When TiNb2Pt (Ama2) is calculated with r2SCAN meta-GGA, the Fermi-level density of states g(E_F) in the presence of SOC is 0.59 per eV per atom and the atomisation energy per atom including spin-orbit effects is 6.21 eV atom⁻¹.

When Mg5Ge2Bi2 (Cmce) is calculated with r2SCAN meta-GGA, the Fermi-level density of states g(E_F) in the presence of SOC is 0.22 per eV per atom.

When Mn3Rh4Sn (I4/mmm) is calculated with r2SCAN meta-GGA, the Fermi-level density of states g(E_F) in the presence of SOC is 0.49 per eV per atom.

When YPt4Ga2 (P42/mnm) is calculated with r2SCAN meta-GGA, the Fermi-level density of states g(E_F) in the presence of SOC is 0.32 per eV per atom.

We ran r²SCAN+rVV10 on InTa2Te4 (Imm2) and found that its Fermi-level density of states g(E_F) in the presence of SOC is 0.51 per eV per atom.

We ran r2SCAN meta-GGA on Ca4Au3Ge (Pmm2) and found that its Fermi-level density of states g(E_F) in the presence of SOC is 0.49 per eV per atom.

When SrCa2Ag2Sn2 (R-3m) is calculated with r2SCAN meta-GGA, the Fermi-level density of states g(E_F) in the presence of SOC is 0.14 per eV per atom.

We ran r2SCAN meta-GGA on Ba2PdAu2 (C2/m) and found that its Fermi-level density of states g(E_F) in the presence of SOC is 0.47 per eV per atom.

When SnGeSe2 (P21/m) is calculated with r²SCAN+rVV10, the Fermi-level density of states g(E_F) in the presence of SOC is 0.002 per eV per atom.

We ran r2SCAN meta-GGA on Sr3Ni4Ir2As6 (Immm) and found that its Fermi-level density of states g(E_F) in the presence of SOC is 0.50 per eV per atom.

When Y4PTe2Se (P2/m) is calculated with r²SCAN+rVV10, the Fermi-level density of states g(E_F) in the presence of SOC is 0.37 per eV per atom.

We ran r2SCAN meta-GGA on LuOsB2 (Pnma) and found that its Fermi-level density of states g(E_F) in the presence of SOC is 0.28 per eV per atom and its atomisation energy per atom including spin-orbit effects is 6.78 eV atom⁻¹.

When Ti5WFe4 (P4/mmm) is calculated with r2SCAN meta-GGA, the Fermi-level density of states g(E_F) in the presence of SOC is 0.42 per eV per atom and the atomisation energy per atom including spin-orbit effects is 5.06 eV atom⁻¹.

When Ni3Sb5Te (P2/m) is calculated with r2SCAN meta-GGA, the Fermi-level density of states g(E_F) in the presence of SOC is 0.41 per eV per atom.

We ran r²SCAN+rVV10 on RhAuBi6 (C2/m) and found that its Fermi-level density of states g(E_F) in the presence of SOC is 0.53 per eV per atom.

We ran r2SCAN meta-GGA on BaPdAuGaSn (P4/nmm) and found that its Fermi-level density of states g(E_F) in the presence of SOC is 0.33 per eV per atom.

When CrPt4CuGa2 (P4/mmm) is calculated with r2SCAN meta-GGA, the Fermi-level density of states g(E_F) in the presence of SOC is 0.45 per eV per atom.

We ran r2SCAN meta-GGA on Mn2Rh3Ir2 (C2/m) and found that its Fermi-level density of states g(E_F) in the presence of SOC is 0.85 per eV per atom and its atomisation energy per atom including spin-orbit effects is 5.24 eV atom⁻¹.

We ran r2SCAN meta-GGA on HfMoGe (Pnma) and found that its Fermi-level density of states g(E_F) in the presence of SOC is 0.36 per eV per atom.

We ran r2SCAN meta-GGA on CuAmSe2 (P3m1) and found that its Fermi-level density of states g(E_F) in the presence of SOC is 0.72 per eV per atom.

We ran r2SCAN meta-GGA on CoRhIr (Imm2) and found that its Fermi-level density of states g(E_F) in the presence of SOC is 1.24 per eV per atom and its atomisation energy per atom including spin-orbit effects is 5.37 eV atom⁻¹.

We ran r2SCAN meta-GGA on Hf3Fe2Ir (P4/mmm) and found that its Fermi-level density of states g(E_F) in the presence of SOC is 0.40 per eV per atom and its atomisation energy per atom including spin-orbit effects is 6.07 eV atom⁻¹.

When SrBi2FeO6 (R3) is calculated with r²SCAN+U, the Fermi-level density of states g(E_F) in the presence of SOC is 0.04 per eV per atom.

When Sc2IrGa (P4/mmm) is calculated with r2SCAN meta-GGA, the Fermi-level density of states g(E_F) in the presence of SOC is 0.55 per eV per atom.